Simulation summary

crystal; symmetry; system; functional; remark; result; measured
Gd3Au3Bi4; I-43d; -; DFT (PBEsol); -; cell parameter a 10.06 Å; -
Ta3W13; Amm2; C_i^0 defect, supercell of 32 atoms; r2SCAN meta-GGA; -; mean density of states in a window of roughly ±0.4 eV centred on EF 0.379 states/eV per atom; -
ScZr2Zn6(10-10); P6/mmm; 6.4 Å thick; vdW-DF2; -; mean density of states in a window of roughly ±0.2 eV centred on EF 0.977 states/eV per atom; -
CsLuTe2(11-20); P63/mmc; 11.0 Å thick; HSE06 hybrid DFT; -; "mean nearest-neighbor separation 3.148 Å; film thickness (nucleus to nucleus) 10.24 Å; minimum interatomic distance 2.884 Å"; -
NdBr3; Cmcm; sheet, 1 layer; mTASK; -; electron affinity 6.39 eV; -
Ru2CuO6; P42/mnm; neutral Cu vacancy, 36-atom cell; r2SCAN+D3(BJ); -; mean density of states in a window of roughly ±0.4 eV centred on EF 0.539 states/eV per atom; -
HfTaS3Se; -; Nb_Ta defect in a sheet, 1 out of 6; PET-OMat-S (machine-learned potential); -; ΔE_sub 0.04 eV; -
MgHgGe2As4; C2; -; PET-OMat-S (machine-learned potential); -; average volume per atom 26.0 Å³ per atom; -
Ba2SrPd; Immm; -; SG4; doubtful; average Fermi velocity 2.851 10⁵ m/s; -
Zr6N7Br; R3; intermediate pair; DFT (PBEsol); doubtful: the cells may differ in a second way, such as a distortion that only some of them made, so their differences needn't come from the stated change; E(pair) − E(isolated defects) -3.113 eV; -
Cu8In(1 0 0); I4/mmm; 3.9 Å thick; DFT-LDA; -; mean density of states in a window of roughly ±0.2 eV centred on EF 0.325 states/eV per atom; -
GdCo4B; P6/mmm; V_Co^0 defect (6-fold site), supercell of 36 atoms; DFT (PBEsol); doubtful: a reported test of magnetic order or of stability may not show what is said of it; net spin magnetic moment per cell 59.42 μB; -
WMoS3Se; C2/m; -; SCAN+rVV10; -; harmonic mean of the directional hole effective masses 0.791 m_0; -
Ba2CaIn2Sb4(0 1 0); C2/m; 10.2 Å thick; rev-vdW-DF2; doubtful; work function φ 3.78 eV; -
CsBi2F7; Cmmm; -; SevenNet-0 (machine-learned potential); -; "modulus of rigidity (Hill average) 18.69 GPa; polycrystalline Young's modulus (Hill) 48.75 GPa; Poisson's ratio (Voigt–Reuss–Hill average) 0.304; longitudinal wave velocity of the polycrystalline aggregate 3.447 km s⁻¹; transverse sound velocity vt of the polycrystalline aggregate 1.828 km s⁻¹; elastic Debye temperature θD 222.9 K"; -
Ti2VSi6; C222; v_Ti^0 defect, 36-atom cell, μi = μi(pure element); r2SCAN meta-GGA; -; defect formation energy 4.06 eV; -
stannite Cu2HgGeS4; -; Re_Ge defect, 1 out of 4; HSE06 hybrid DFT; -; "theoretical widest DOS gap near the Fermi level EF 0.396 eV; theoretical energy gap between occupied and unoccupied states 0.396 eV; net spin magnetic moment per cell 1 μB; largest single-site spin moment (m_max) 0.546 μB"; undoped Cu2HgGeS4 (high-temperature orthorhombic, Pmn21): band gap 1.6 eV
Ba2AgIn3Sn4; C222; Ga_Sn defect (site 1 of 3), 1 out of 12; DFT (PBEsol); -; ΔE_sub -0.15 eV; -
K2HgGeSe4(1 0 0); I-42m; 11.9 Å thick; HISS; -; electron affinity 3.41 eV; -
AgCu2Al2; P4/mbm; -; HSE06 hybrid DFT; doubtful: it includes the strain energy of another functional's geometry; heat of formation -0.10 eV/atom; -
Sr3Si5; P31m; H_i^0 defect, 24-atom cell, μi = μi(pure element); HSE06 hybrid DFT; doubtful: it includes the strain energy of another functional's geometry; defect formation energy 0.12 eV; -
ThAsS; P4/nmm; C_i^0 defect, 24-atom cell, μi = μi(pure element); DFT (PBEsol); doubtful; defect formation energy 3.01 eV; -
Y3Ni2AuIn3; P31m; Sc substituting for Y, 1 in 9; SevenNet-l3i5 (machine-learned potential); -; ΔE_sub 0.29 eV; -
Ga7P3As3Sb; Cm; P_As^0 defect (site 2 of 3), 42-atom cell, μi = μi(pure element); HSE06 hybrid DFT; doubtful: it includes the strain energy of another functional's geometry; defect formation energy -0.09 eV; -